DFT-r2SCAN gives NdNi5Sn (P63/mmc, #194) an electrons per atom (filled shells, Nd 5d) of 2.6, a band centre from the Fermi level (filled shells, Nd 5d) of -2.93 eV, an electrons per atom (filled shells, Ni 3d) of 8.9, a band centre from the Fermi level (filled shells, Ni 3d) of -1.88 eV, an electrons per atom (filled shells, Sn 5s) of 1.4 and a band centre from the Fermi level (filled shells, Sn 5s) of -8.29 eV.